Simulation summary

We ran HSE06 on r²SCAN geometries on a Ga atom (neighbours O at 1.81, 1.82, 1.87 and 1.92 Å; nearest metal Zn at 2.88 Å; 4.72 Å from the defect) at an O vacancy (charge +1; the missing O was bonded to 1 In, 1 Ga and 1 Zn; nearest metals In at 2.3 Å, Zn at 2.6 Å, Zn at 2.8 Å, Ga at 2.9 Å and In at 3.1 Å) in amorphous InGaZnO4 of low density (5.24 g/cm³) (remark: not checked against measurements; a learned potential made the glass; it may ionize in a larger cell; this method's Ga and In couplings were 30 to 70% too small in two measured radicals; the isotropic part lacks core polarization; this form is never the stable one in HSE06) and found that its isotropic ⁶⁹Ga hyperfine coupling is 84.9 MHz, its principal ⁶⁹Ga hyperfine value (smallest in size) is 81.5 MHz, its principal ⁶⁹Ga hyperfine value (middle in size) is 81.8 MHz and its principal ⁶⁹Ga hyperfine value (largest in size) is 91.6 MHz.
When a v$_{Si}$ center in zircon-type HfSiO$_4$ (charge 0, spin 1, about C1 symmetry, nucleus: O with 1 Si at 1.63 Å and 2 Hf at 2.15 to 2.23 Å, 3.28 Å from the atom with the most spin) is calculated with HSE (remark: a lower, rearranged state exists; the state is in doubt), the isotropic ¹⁷O hyperfine coupling a is -1.59 MHz, the axial ¹⁷O hyperfine coupling b (A∥ = a + 2b) is -1.33 MHz, the net spin on the atom (in its Voronoi cell) is 0.012 electrons and the net p spin on the atom (in its PAW sphere) is 0.010 electrons.
We ran r²SCAN on the H$_{i}$–Ga$_{Si}$ complex in zinc-blende Si$_{0.5}$Ge$_{0.5}$ (space group F-43m) (an ordered alloy, charge 0, Cs symmetry, local vibrational mode: the 3rd highest of 4 found about its light atoms, mostly of atoms other than the defect's H, in a phonon gap) (remark: its lab check passed, but had no case like this) and found that its isotope shift of the harmonic wavenumber (D in place of the defect's H) is -2.1 cm-1 and its harmonic H/D wavenumber ratio (D in place of the defect's H) is 1.007.
When Sc(cyclo[CCHCHCHCH])Cp2 adsorbed on Sc/Si-terminated ScSi(010) (axes c < a < b) is calculated with RPBE//rev-vdW-DF2 (remark: the same calculation in rev-vdW-DF2 missed its lab check), the formation energy (against Sc(s), CH4(g) and H2(g)) is 16.93 eV.
We ran r²SCAN + Boltzmann transport on Si-terminated fluorite NiSi2(111) with one adsorbed H atom per cell (cut with its top layer 0.78 Å above the next (Ni) layer, 151 Å² surface cell) (remark: this method missed its lab check on pure metals) and found that its diffuseness 1 - p of electron scattering (share of drift momentum lost, 0 if specular) is 0.510, its added resistivity times thickness per surface of a thick film is 15.46 μΩ cm nm, its diffuse-scattering cross-section per defect is 2.2 Å² and its rise in resistivity times thickness over the clean surface's, scaled to one defect per nm² is 0.66 μΩ cm nm.
When the gas-phase dissociation Ga(dmae) → Ga + dmae (dmae: 2-dimethylaminoethoxo) is calculated with r²SCAN-D4//ωB97X-D3(BJ) (remark: not checked against measurements), the bond dissociation energy at 0 K is 4.16 eV.
When V_O near the interface of SiO$_2$ on Si$_{0.75}$Ge$_{0.25}$(001), Si$_{0.75}$Ge$_{0.25}$ lattice-matched in plane to Si (site in the amorphous SiO$_2$ film, 0.7 Å off interface 2, CN = 2 (Si)) is calculated with HISS (remark: one site in one model; one charge is only metastable; the same calculation in HSE06 missed its lab check), the transition level above valence band of Si0.75Ge0.25 (+2/+1) is -0.19 eV, the transition level above valence band of Si0.75Ge0.25 (+2/0) is -0.85 eV and the transition level above valence band of Si0.75Ge0.25 (+1/0) is -1.51 eV.
When HfCp2Cl2 adsorbed on dried amorphous SiO2, with strained, exposed Si and 1.4 free OH per nm² (coverage 0.69 × 10¹⁴ cm⁻², molecular state) is calculated with rev-vdW-DF2//r²SCAN+rVV10 (remark: the same calculation in r2SCAN+rVV10 missed its lab check; one small patch, and a learned potential made the glass; the surface is metastable, as it has a lower form), the adsorption energy (negative if bound) is -0.97 eV.
We ran r²SCAN+rVV10 on rutile TiO2 ((111) film at -1% biaxial strain, space group C2/m) (remark: not checked against measurements) and found that its share of O in the valence band edge is 0.98 and its share of Ti in the conduction band edge is 0.97.
We ran DFT-LDA on polar orthorhombic (Pca21) Hf$_{0.5}$Zr$_{0.5}$O$_2$ with Sr on 6.25% of the cation sites and compensating vacancies on 3.12% of the O sites (coherently strained (001) film, -2% biaxial, disorder represented by one Hf$_{15}$Zr$_{15}$Sr$_2$O$_{62}$ quasirandom cell, single ferroelectric domain, 1-axis long, 3-axis parallel to the fluorite-referenced polarization) (remark: not checked against measurements; functionals disagree widely) and found that its piezoelectric constant d33,f of a clamped film (along its normal) is -3.46 pm/V.
When the reaction Zr(dmae)* + F* + Hdmae(g) → Zr(dmae)2* + HF(g) (dmae = 2-dimethylaminoethoxide) at a top Zr atom (originally bonded to 6 F) on β-ZrF4(100) (1.54 nm² cell) is calculated with rev-vdW-DF2//r²SCAN+rVV10 (remark: not checked against measurements; a state may be metastable), the reaction energy of the ligand's uptake is 0.21 eV.
We ran r²SCAN+rVV10 on the reaction [C2H3O2]* + AlMe2(OiPr) → Me* + [C2H3O2]AlMe(OiPr)* (AlMe2(OiPr) = isopropoxodimethylaluminium) at a full inhibitor layer of acetic acid (bound by AcOH + OH* → C2H3O2* + H2O; 5.4 per nm²), less one molecule per cell, on a-Al$_2$O$_3$ with a surface OH coverage of 7.2 per nm² (1.11 nm² of surface per supercell) (remark: an unconfirmed saddle; one patch of a glass that a learned potential made; the reference layer relaxed to a lower form; the slab has a lower form) and found that its Bader charge of the reacting O atom at the transition state is -1.48 e and its Bader charge of the reacting C atom at the transition state is -0.78 e.
When the reaction HfI4 → HfI4* (between the inhibitors) at a full inhibitor layer of bis(dimethylamino)dimethylsilane (bound by SiMe2(NMe2)2 → SiC4H12N* + C2H6N*; 1.3 per nm²) on clean W(110) (A = 1.48 nm², P = 10 Pa) is calculated with transition-state theory on optB88-vdW//r²SCAN+rVV10 (remark: not checked against measurements; from a constrained structure, not a true saddle; the inhibitors move aside, over an unknown barrier; the top may be a constrained point on the way into the layer; with estimated vibrations), the log10 of the net rate per site in s⁻¹, ignoring competing reactions (150 °C) is -11.8, the log10 of the net rate per site in s⁻¹, ignoring competing reactions (250 °C) is -9.7 and the log10 of the net rate per site in s⁻¹, ignoring competing reactions (350 °C) is -8.3.
We ran ωB97X-D3(BJ) on gaseous InCl3(PH3)⁺ (doublet, in loosely held pieces, cation of: trichloro(phosphine)indium) (remark: DFT may falsely share the charge between the ion's pieces) and found that its zero-point energy is 0.825 eV, its lowest harmonic wavenumber is 38 cm-1 and its highest harmonic wavenumber is 2588 cm-1.
When dissociative electron attachment to gas-phase RhF$_3$ yielding F⁻ and RhF$_2$ is calculated with ωB97M-V//ωB97X-D3(BJ) (remark: not checked against measurements), the thermochemical threshold energy at 0 K is -0.94 eV.
When Ta (space group Im-3m) (under [210] uniaxial tensile stress) is calculated with r²SCAN, the volume change (at 1% tensile strain) is 0.3 %, the volume change (at 2.5% tensile strain) is 0.7 %, the volume change (at 5% tensile strain) is 1.5 %, the volume change (at 7.5% tensile strain) is 2.3 %, the volume change (at 10% tensile strain) is 2.9 % and the volume change (at 12.5% tensile strain) is 3.8 %.
When the aqueous cleavage of the Si-O bond of Si(CH=CH2)(OH)2-OSiH3 (a cluster model of a low-k film or a silane's monolayer) by H3PO4 (associative attack at 1 molar etchant, with 3 more water molecules included explicitly) is calculated with ωB97M-V/C-PCM//B3LYP-D4 (remark: this method missed its lab check; in ωB97M-V/SMD it lies below a neighboring minimum, so is no barrier from that side), the Gibbs energy of the third transition state relative to the separated reactants (Si-O breaks, 25 °C) is 59.9 kJ/mol.
We ran r²SCAN on interstitial nitrogen in an amorphous Al$_2$O$_3$ stack between TiN(001) electrodes, enriched by 5.2 O per nm² (1.0 Å from the terminating plane of the electrode at interface 1, density per area 8.6×10¹³ cm⁻²) (remark: one site in one model; includes another atom's leaving its site) and found that its number of Bader electrons that the electrode gains from the defect is -1.34, its length of the N atom's shortest bond, to N is 1.35 Å and its Bader charge of the N atom is -0.99 e.
We ran HISS on near-interface V_O, SiO$_2$ on the polar faces of GaN (interface 2 between GaN (N face, (000-1)) and amorphous SiO$_2$, 1.4 Å into the SiO$_2$, 2 Si nearest neighbours, E$_F$ at VBM (GaN), with respect to O$_2$ molecules) (remark: one site in one model; not checked against measurements) and found that its formation energy (charge +1) is 3.69 eV and its formation energy (charge 0) is 5.24 eV.
When gaseous Ru(allyl)(CO)3 (name: (allyl)tricarbonylruthenium) is calculated with binary-encounter-Bethe (BEB) theory on Hartree-Fock orbitals with an ωB97M-V threshold (remark: not checked against measurements; Hartree-Fock's electronic state may differ from DFT's), the peak total electron-impact ionization cross section is 19.5 Å² and the electron energy at the peak of the ionization cross section is 86 eV.
We ran optB88-vdW//rev-vdW-DF2 on RuCl₂(CO)(ads) → RuCl₂(ads) + CO(ads) on RuAl(100) with Al termination (remark: the same calculation in rev-vdW-DF2 missed its lab check; the saddle has no imaginary mode on a rigid slab) and found that its activation barrier from the adsorbed reactant is 2.04 eV.
When the reaction Cl(g) → Cl(surface) on GaAs(110) + 5.9 Cl/nm² (adsorbed on the bare surface) (periodic surface cell, 1.35 nm² in area) is calculated with HSE06//r²SCAN+rVV10 (remark: r2SCAN+rVV10 missed its lab check on metals; a rebuilt layer, which a real surface needn't reach), the mean reaction energy (from zero up to this coverage) is -3.08 eV.
We ran transition-state theory on HSE06-D3(BJ)//r²SCAN+rVV10 on the reaction N-H* + Ti(NMe2)4 → N-Ti(NMe2)3* + HNMe2 (first ligand exchange) on β-Si$_3$N$_4$(0001) surface with 6.0 NH$_2$/nm² and 6.0 NH/nm² (slab model with a 1.50 nm² lateral cell) (remark: r2SCAN+rVV10 missed its lab check on barriers) and found that its log10 of the rate constant of crossing the barrier in s⁻¹ (from the adsorbed state, 100 °C) is -2.6, its log10 of the rate constant of crossing the barrier in s⁻¹ (from the adsorbed state, 200 °C) is 0.7, its log10 of the rate constant of crossing the barrier in s⁻¹ (from the adsorbed state, 300 °C) is 2.8 and its log10 of the rate constant of crossing the barrier in s⁻¹ (from the adsorbed state, 400 °C) is 4.3.
When the O-site F dopant in amorphous InGaZnO (In/Ga/Zn = 1/3/6) (charge -1, as a fluoride ion, with two electrons trapped near it, with F bonded to Ga at 1.95 Å, Zn at 1.98 Å) is calculated with r²SCAN (remark: a learned potential made the glass; in a larger cell the conduction band may take its electrons), the highest harmonic wavenumber of the defect's atoms, with the host held is 440 cm-1 and the Bader charge of that F is -0.80 e.
We ran RPBE ΔSCF on r²SCAN+rVV10 geometries on a C atom (bonded to 3 H and C; one of 4 alike) of intact adsorbed SiH3(NiPr2) on clean NiAl(110) surface (adsorbed at a surface density of 1.08 × 10¹⁴ per cm²) (remark: not checked against measurements; partly dissociated, with a bond stretched by over 18%; the hole is probably overscreened in this small cell) and found that its core-level C 1s binding-energy shift (relative to C bonded to 3 H and C in gaseous SiH3(NiPr2), after adding the adsorbate-free surface's work function) is -1.05 eV.
When the surface reaction SiH$_4$_ads → SiH$_3$_ads + H_ads on Mo(110) with 7.1 × 10¹⁴ cm⁻² of preadsorbed F (slab area 1.12 × 10⁻¹⁴ cm² per cell) is calculated with harmonic transition-state theory on RPBE//rev-vdW-DF2 (remark: the layer rearranges into a higher form than its reference, and a lower one may exist; an adsorbed state may be short-lived; it may split as it lands), the log10 of the forward rate constant in s⁻¹ (200 °C) is 12.7, the log10 of the forward rate constant in s⁻¹ (300 °C) is 12.7 and the log10 of the forward rate constant in s⁻¹ (400 °C) is 12.8.
When the oxidation of the Ge–Si bond in the SiGe cluster model GeH(SiH$_3$)F-SiH$_3$ by H$_2$O$_2$ in aqueous solution (3 more waters included explicitly, 1 mol dm⁻³ etchant, oxidation proceeds stepwise) is calculated with PBE0-D3(BJ)/SMD//B3LYP-D4 (remark: this method missed its lab check; no saddle was found, so a constrained structure stands in for it), the Gibbs energy of the second transition state relative to the separated reactants (Ge-Si breaks, 25 °C) is 95.6 kJ/mol.
When a single Ir adatom on Ir(111) with Au in a quarter of its top layer is calculated with transition-state theory on RPBE with r²SCAN+rVV10's prefactor (remark: not checked against measurements; the added element's arrangement is assumed), the rate per path of hopping in the easiest direction (25 °C) is 2.5e-11 s⁻¹, the rate per path of hopping in the easiest direction (100 °C) is 1.1e-06 s⁻¹, the rate per path of hopping in the easiest direction (250 °C) is 0.20 s⁻¹ and the rate per path of hopping in the easiest direction (400 °C) is 170 s⁻¹.
When the etch step (*Ge)2(*GeF)SiF + F(g) → (*Ge)2SiF2 + *GeF• (F• breaking the Si-Ge dimer bond, from the Si side; Ge in place of three of the site's Si neighbours) on silicon (100)-(2×1) with a single fluorine on each dimer atom (periodic surface cell, 1.18 nm² in area) is calculated with r²SCAN+rVV10, the zero-point correction to the reaction energy (from the separated reactants to the product) is 0.06 eV.
When a Cu$_{In}$ center in bixbyite In$_2$O$_3$ (indium site of S$_6$ point symmetry, charge q = +2, scattering from mobile carriers omitted, [defect] = 1 × 10²⁶ m⁻³) is calculated with r²SCAN + T-matrix and Boltzmann transport (remark: this method missed its lab check on dopants that give free carriers; the defect's scattering is probably a little low; sensitive to a small gap between the defect's levels), the mean phonon-defect scattering rate (0.5 THz) is 0.062 ns⁻¹, the mean phonon-defect scattering rate (1 THz) is 0.77 ns⁻¹, the mean phonon-defect scattering rate (1.5 THz) is 2.9 ns⁻¹, the mean phonon-defect scattering rate (2 THz) is 7.1 ns⁻¹, the mean phonon-defect scattering rate (3 THz) is 40 ns⁻¹ and the mean phonon-defect scattering rate (4 THz) is 62 ns⁻¹.
When HI* + O* → OH* + I* on Ru(0001) is calculated with rev-vdW-DF2 (remark: this method missed its lab check), the activation barrier from the separately adsorbed reactants is 0.02 eV.
When oxygen-vacancy–hydrogen complex near the interface of an amorphous HfO$_2$ film on amorphous In$_2$O$_3$ (at a depth of 1.3 Å in amorphous In$_2$O$_3$ from interface 1) is calculated with r²SCAN (remark: one site in one model; a nearby site is lower; a lower state of another sort isn't counted; a lower structure may be missing; the passivant doesn't stay bonded at the defect; its depth differs with its charge; not checked against measurements), the binding energy (positive if bound) relative to a free H atom (Fermi level at the VBM of amorphous In2O3) is 4.61 eV, the binding energy (positive if bound) relative to a free H atom (Fermi level at mid-gap of amorphous In2O3) is 4.05 eV and the binding energy (positive if bound) relative to a free H atom (Fermi level at the CBM of amorphous In2O3) is 3.49 eV.